Computed values

hybrid DFT (HSE06) run on orthorhombic CaGe2O5, point defect Bi(Ca), on 1 of 4 sublattice sites (remark: doubtful: it includes the strain energy of another functional's geometry) finished: substitution energy E_sub = 7.4 eV
DFT (r2SCAN) run on C2 Hf3 N1 (P-3m1), (10-10) face, 8.4 Å slab finished: surface energy = 4.1 J/m2